DFT results

* Al4Se3S [P6_3mc, No. 186]: r2SCAN+rVV10 with the gap of HSE06, with independent particles highest principal refractive index at 1550 nm 2.52
* Rb2AgCrCl6 [P-3m1, No. 164]: r2SCAN highest vibration at Γ, without the longitudinal shift 314 cm⁻¹, share of the strongest infrared line in the strength of all 42 %, strength of the strongest infrared line 444 km/mol per formula unit, strength per volume of all the infrared lines 3.76 km/mol per Å³, frequency of the strongest infrared line 306 cm⁻¹